HfRhSi, (100) film, about 13 Å thick, with Nb for the outermost Hf
functional: r²SCAN
work function: 3.6 eV

MgTi₂Pt₂ [P4/mbm], (100) surface, 3.8 Å thick film
functional: HSE12s
density of states within about 0.2 eV of the Fermi level: 0.833 states/eV per atom

rock-salt LuS [Fm-3m]
functional: r²SCAN
bulk modulus: 111 GPa

Ca₂Au₃Ga₄Al [P4̄m2], neutral Ca-site vacancy (VCa), periodic cell with 30 atoms
functional: r2SCAN+rVV10
density of states within about 0.4 eV of the Fermi level: 0.415 states/eV per atom

BaMgSi [Pnma], (010) surface, 4.8 Å thick film
functional: LDA
remark: doubtful
work function: 2.1 eV

K₃In₂Br₅ [I4/mmm], (110) surface, 9.8 Å thick film
functional: r²SCAN
ionization energy: 4.7 eV

CaY₂Se₄ [Imma]
functional: HSE
theoretical smallest direct gap: 1.927 eV

Rh3InPbS2 [R-3m], neutral S vacancy, 28-atom cell, from the pure elements
functional: AM05
remark: doubtful: it includes the strain energy of another functional's geometry
formation energy: 2.8 eV